Calculations on ordered Be-for-Mo substitution (1 per 16 Mo sites) in Mo (molybdenum) [No. 229] (Mo15Be (Pm-3m), neutral cell) with PBEsol yield a mean lattice constant a (of the host's cell) of 3.109 Å.